Compound  Space group  Case  Method  Remark  Result
MoF5 adsorbed on Si-terminated tetragonal MoSi2(112) precovered with 14.5 F per nm²  -  1.24 nm² cell  rev-vdW-DF2  the surface itself rearranges; the layer rearranges into a lower form than its reference; an adsorbed state may be short-lived; it may split as it lands; the layer has a lower arrangement that the search missed; may include a further rebuilding of the surface  shortest F–Si bond length between adsorbate and surface 1.79 Å; r_max(Mo–F), adsorbate-internal bonds 2.17 Å
B- and P-doped silica glass with B:P:Si = 3:2:14 (simulated as Si₂₈B₆P₄O₇₅)  -  reaction P-O + HCl → P-Cl + H-O of one molecule with one P-O bond, local environment of one typical 1.56 Å bond: 4 O around the attacked P, 1 P and 1 Si around the departing O, with a 138° bond angle at the latter  r²SCAN on r²SCAN+rVV10 geometries  not checked against measurements; the glass is a bond-switching model  pre-reactive complex energy relative to the separated reactants (free molecule and empty glass) -0.18 eV
reaction ZrHI₃* → ZrI₃* + H* on Al-terminated D023-ZrAl₃(110)  -  -  RPBE//rev-vdW-DF2  -  transition-state energy relative to the adsorbed reactant 0.50 eV
cubic Ge  Fd3̄m, cubic  Ni on an interstitial site at the Shockley partial with a 90° angle between Burgers vector and dislocation line, Burgers vector 1/6⟨112⟩, line along ⟨110⟩, glide plane (111), core structure: glide set, with the double-period reconstruction, one defect per 16.1 Å of line  r2SCAN meta-GGA  this method missed its lab check in Si  Eb to the dislocation (q = 0, Eb > 0 attractive) 0.67 eV
bare amorphous HfO2  -  O atom (in CH3O; bonded to C, and to Hf of the surface) of reacted MeOH (split into CH3O (on Hf) and H (on O)), coverage 0.84 per nm²  r²SCAN ΔSCF on r²SCAN+rVV10 geometries  its lab check passed, but had no case like this; one small patch, and a learned potential made the glass; other products may be lower  O 1s BE (vs. E_vac of the adsorbate-free surface, one-point calibration to experiment) 536.02 eV; O 1s chemical shift referenced to the substrate's own O 1s line 0.42 eV; ΔBE_initial(O 1s) vs. substrate peak -0.26 eV; relaxation contribution to the O 1s chemical shift with respect to the substrate peak 0.68 eV
monolayer ZrSSe on monolayer HfSe₂, Se-Zr-S from the bottom, in AbC BcA stacking  -  atomic planes listed from the bottom, A/B/C for anions, layers strained to share one in-plane unit cell  optB86b-vdW  not checked against measurements  E_VBM − E_vac (top side) -5.574 eV; CBM energy referenced to the top-surface vacuum level -5.321 eV
trigonal Al₃Ni₂  P3̄m1, trigonal  vacancy-mediated titanium diffusion, replacing nickel, with a nickel-site vacancy as its partner  PBEsol on r²SCAN geometries  the same calculation in r2SCAN missed its lab check; an upper bound  diffusion activation energy at constant vacancy concentration 1.03 eV
an O vacancy in amorphous In-Hf-Zn oxide (In:Hf:Zn = 3:1:2)  -  20 sampled sites that can trap electrons, Fermi level at the conduction band minimum  HSE06 (relaxed in HSE06)  a learned potential made the glass; not checked against measurements  percentage of sites whose stable charge state is +2 60 %; percentage of sites whose stable charge state is 0 40 %
gas-phase dissociative electron attachment e⁻ + S(NEtMe)2 → S(NEtMe) + NEtMe⁻  -  -  CCSD(T)//ωB97X-D3(BJ)  not checked against measurements  thermodynamic threshold energy at 0 K 1.45 eV
bare Ni(111) substrate  -  ordered monolayer of the thiol C18H38S (R-SH → RS* + ½ H2, R = octadecyl), 5.5 molecules/nm², 2 per cell  optB88-vdW on rev-vdW-DF2 geometries  not checked against measurements; noisy by about 0.05 eV  substrate work function before coating 5.39 eV
Pt(MeCp)Me3 adsorbed on hydroxylated β-Ga2O3(010), with 5.8 terminal OH and 5.8 bridging OH per nm²  -  coverage 0.73 per nm², intact  r²SCAN+rVV10  not checked against measurements  ΔE_ads (negative means binding) -0.95 eV
the product complex of the gas-phase ligand exchange Mo(N(CH3)2)4 + AlCl3 → Mo(N(CH3)2)3Cl + Al(N(CH3)2)Cl2  -  singlet  ωB97X-V  spin-contaminated  Al–N distance (bond formed in the reaction) 1.90 Å; Al–N Mayer BO (bond made in the reaction) 0.73
beta-N₄Si₃  -  gold dopant on a silicon site, in the q = -3 charge state  r2SCAN meta-GGA  such values missed their lab check  initial-state N 1s BE shift vs. pristine bulk (one atom, 3.4 Å from defect center) -1.40 eV
oxidation of the Si–Ge bond in SiH₂(OH)-GeH₃ (a cluster model of SiGe) by aqueous H₂O₂ in the presence of HF  -  nonconcerted oxidation, 3 additional explicit H₂O, 1 M preformed etchant complex  LC-ωPBE-D3(BJ)/SMD//B3LYP-D4  this method missed its lab check; the change with temperature is unreliable; ωB97M-V's barriers for Ge and SiGe are far above those from measured etch rates  lg(k/s⁻¹) per bond from Eyring theory at 80 °C and c(preassociated etchant) = 1 mol/L -3.8
amorphous In-Zn oxide (In:Zn = 1:1)  -  O atom (bonded to 2 In and 2 Zn; 3.02 Å from the defect) at an O vacancy (charge +2; the missing O was bonded to 2 In and 2 Zn; nearest metals In at 2.4 Å, In at 2.7 Å, Zn at 2.7 Å, Zn at 2.7 Å and Zn at 2.7 Å)  r2SCAN meta-GGA  such values missed their lab check; a learned potential made the glass  electric quadrupole coupling constant C_Q of the O-17 nucleus -2.07 MHz; ηQ 0.68
amorphous InZnO_x (In/Zn = 1/5)  -  O atom (bonded to 4 Zn; 2.27 Å from the defect) at interstitial H (charge +1; as a hydroxyl; nearest metals Zn at 2.4 Å, Zn at 2.4 Å, Zn at 2.6 Å, Zn at 2.6 Å and In at 2.7 Å)  r2SCAN meta-GGA  such values missed their lab check; a learned potential made the glass  electric quadrupole coupling constant C_Q of the O-17 nucleus 2.25 MHz; ηQ 0.78
HfZrO4  Pc  Al on Hf's site next to N on O's site, polar orthorhombic phase, Hf and Zr in alternate (001) planes, charge +1, at a 3-fold site of O, C1 symmetry  RPBE at r²SCAN's lattice  -  d(N–O) at the defect 1.425 Å; mean Al–O distance (defect Al to 2 O neighbours) 1.847 Å
OH-terminated α-cristobalite SiO₂(101) with 4.9 single Si-OH groups per nm²  -  band of the C-C stretch of CH bonded to two C and Hf (mixed with the bend of CH bonded to two C and Hf; the higher in wavenumber of 2 such; 4 modes per cell) at the reacting site before the step O-Hf(C5H5)2Cl* + H2O → O-Hf(C5H5)2(OH)* + HCl (earlier: HfCp2Cl2 binds at O-H and loses Cl as HCl), 1.6 nm² supercell  DFT (PBEsol)  -  avg. bond length (stretching bonds) 1.418 Å
near-interface Si dangling bond (back bonds to two Si, one O) with H added, Hf₀.₅Zr₀.₅O₂/SiO₂ on Si(001)  -  in the silicon layer, 0.5 Å away from interface 4 with SiO₂, bottom (001) face  r2SCAN meta-GGA  one site in one model; a lower structure may be missing; the same calculation in HSE06 missed its lab check  binding energy Eb referenced to an isolated H atom, positive for a bound state, with the defect charge unchanged at 0 3.65 eV; dissociation energy to release a free H atom with the Fermi level at the VBM of Si (positive if bound) 3.65 eV; energy gained on binding a free hydrogen atom when the Fermi level lies at silicon mid-gap 3.65 eV; energy gained on binding a free hydrogen atom when the Fermi level lies at the conduction band minimum of silicon 3.65 eV
the aqueous cleavage of the Si-N bond of Si(OH)3-NH2 (a cluster model of silicon nitride) by HF  -  2 further explicit waters, etchant at 1 mol/L, associative path  DLPNO-CCSD(T)/CBS//B3LYP-D4 plus ωB97M-V/SMD solvation  this method missed its lab check  Gibbs free energy of association of the separated reactants into the reactant complex at 25 °C 9.4 kJ/mol; Gibbs energy of activation Δ‡G for TS1 measured from the isolated reactants (formation of the Si-F bond, 25 °C) 26.9 kJ/mol; Gibbs free energy of the intermediate (adduct) relative to the separated reactants at 25 °C -47.8 kJ/mol; ΔG‡(TS2) with respect to the separated reactants for Si–N bond scission at 25 °C -26.0 kJ/mol; Gibbs free energy of the product complex relative to the separated reactants at 25 °C -49.8 kJ/mol
an In dangling bond (backed by two P and one O) near the interface of Al2O3 on In-terminated InP(001)  -  0.5 Å into the InP from interface 1, the upper cation-terminated (001) face of InP against Al2O3, total charge 0, reaction: In• + HCl → In-Cl + H  HISS  one path at one site in one model; the released atom ends up bonded, not free; a higher saddle may be missing; not checked against measurements  transition-state energy, ETS, with the bare neutral dangling bond and HCl in the gas phase as the energy zero 0.74 eV
adsorbate-free Pt(111)  -  reaction Me* + H* → CH4 (ligand's removal by adsorbed hydrogen; following CH4 → Me* + H*), surface cell area 1.07 nm²  r²SCAN+rVV10  its electronic state is in doubt  TS distance between the H and C atoms that become bonded 1.47 Å; length of the shortest of 3 scissile H–Pt bonds in the TS geometry 2.16 Å; TS bond length r(H–Pt), longest of 3 bonds broken in the reaction 4.19 Å; d(C–Pt) at the TS (bond cleaved) 2.20 Å; lower bound on the magnitude of the imaginary frequency at the transition state 915 cm⁻¹
cubic ordered In₀.₂₅Al₀.₇₅P  P4̄3m, cubic  ruthenium dopant on an aluminum site, chemically ordered alloy  r2SCAN meta-GGA  the spin is unsure  number of unpaired electrons (q = +1) 0.0; number of unpaired electrons (q = 0) 1; Ru site-projected magnetic moment inside the PAW augmentation sphere, defect charge 0 0.57 Bohr magnetons
interstitial hydrogen near the interface between nitrided SiO₂ and 4H-SiC(112̄0)  -  4.9 Å deep in the amorphous SiO₂ measured from interface #2, number of bonds: 1 to O for charge +1 e, 1 to Si for charge -1 e  TASK  one site in one model; a metastable level in HSE06; its depth differs with its charge; the same calculation in HSE06 missed its lab check  trap energy ET − EV for the 0/-1 transition, with EV of 4H-SiC 1.38 eV
the reaction Rh(CH2CHCH2)* + H* → Rh* + CH3CHCH2* on Rh(100)  -  -  harmonic transition-state theory on optB88-vdW//rev-vdW-DF2  the same calculation in rev-vdW-DF2 missed its lab check on barriers; the saddle is only one stage's, and another may be higher; DFT didn't follow the whole path  log10 of the site-normalized forward rate constant in s⁻¹ at unit coverages, 200 °C 5.2; log10 of the site-normalized forward rate constant in s⁻¹ at unit coverages, 300 °C 6.6; log10 of the site-normalized forward rate constant in s⁻¹ at unit coverages, 400 °C 7.6; log10 of the backward rate constant in site⁻¹ s⁻¹ at 300 °C and unit coverages 9.5
the gas-phase oxidative addition CoCl2 + CH4 → CoH(CH3)Cl2  -  -  ωB97M-V//ωB97X-D3(BJ)  this method missed its lab check on transition metals' reaction enthalpies; spin-contaminated; a species has a lower, rearranged form  H(products) − H(reactants) at 298 K 238.0 kJ/mol; ΔGr at 1 bar and 100 °C 282.3 kJ/mol; ΔGr at 1 bar and 200 °C 293.5 kJ/mol; ΔGr at 1 bar and 300 °C 304.3 kJ/mol; ΔGr at 1 bar and 400 °C 314.7 kJ/mol
F(ads) on the Mo (111) facet  -  weakest-bound of 5 F_ads per cell (9.7 nm⁻²), lowest-energy site, the rest coadsorbed  rev-vdW-DF2  -  maximum displacement of a substrate atom due to all F atoms in the supercell 0.15 Å; F-induced host strain energy (supercell total for all F atoms) 0.50 eV
wurtzite BeO  P6₃mc, hexagonal  vacancy-fluorine pair (V_O–F_O), energetically preferred configuration in each charge state  HSE06 hybrid DFT  not checked against measurements  Ω_rel at q = 0 1.7 Å³; biaxial strain coefficient of the formation energy, (001) plane, tensile strain positive, charge state q = 0 -66 meV/%; strain derivative of the defect formation energy for uniaxial stress along [100] (tensile strain positive), charge state 0, minimum over defect orientations -69 meV/%; dE_f/dε for uniaxial stress ∥ [100] (ε > 0 in tension, q = 0, max. over orientations) 39 meV/%
cubic ordered Ga₀.₂₅Al₀.₇₅P  P4̄3m, cubic  rhenium dopant on a gallium site, chemically ordered alloy  HSE06 hybrid DFT  -  no-phonon line energy for electron trapping by the defect in charge state +1 1.44 eV; reorganization energy for electron capture by the q = +1 defect 0.11 eV; peak photon energy emitted if electron capture by the +1 charge state is radiative 1.33 eV; photoluminescence linewidth at 300 K for recombination of a conduction-band electron with the defect in charge state +1 0.18 eV
clean Cu(100) surface after uptake of 15.8 F atoms/nm²  -  reaction F(g) → F(surface), surface unit cell of 1.01 nm²  r²SCAN+rVV10  this method missed its lab check; a rebuilt layer, which a real surface needn't reach  coverage-averaged reaction energy, 0 → this coverage -3.86 eV
monoclinic O₂Zr  P2₁/c, monoclinic  yttrium-fluorine pair (Y_Zr–F_O), charge +1, spin 1/2, on the O site with 3 Zr at a mean 2.09 Å, about C1 symmetry, nucleus: Zr with 7 O at 2.06 to 2.27 Å, 4.3 Å from the atom with the most spin  r²SCAN on HSE06 geometries  -  ⁹¹Zr nuclear quadrupole coupling constant (NQCC) -32.7 MHz; integrated spin magnetization in the atom's Voronoi volume -0.001 electrons
aqueous conversion of [Ce(NO3)(H2O)7]²⁺ (tricapped trigonal prismatic, doublet, ligand bound by 2 O) to [Ce(NO3)(H2O)7]²⁺ (square antiprismatic, doublet, ligand bound by 1 O)  -  ligand, in any protonation state: nitrate  ωB97M-V/SMD//B3LYP-D4 with 12 explicit outer waters and a learned potential's vibrations  not checked against measurements; unsure by about 10 kJ/mol  standard Gibbs energy difference (products − reactants) at 25 °C 33.0 kJ/mol